Computed values

According to RPBE, Zn diffusion along the coincidence interface of Rh(111) with Al-terminated α-Al2O3(0001) (matched at 3:1 surface cells, rotated by 30°, Al2O3 strained by -2.2% and -2.2%) (remark: the same calculation in r2SCAN missed its lab check; an idealized interface; the cell's two interfaces act on each other across the thin layer) has an E_m of the Zn–vacancy complex on Rh sites, ∥ [-101] of 1.49 eV and an E_m of the Zn–vacancy complex on Rh sites, ∥ [1-21] of 1.49 eV.